{"formula": "PtIrScAg", "sg": "F4̄3m", "xc": "LDA", "average volume per atom [A^3/atom]": 15.6}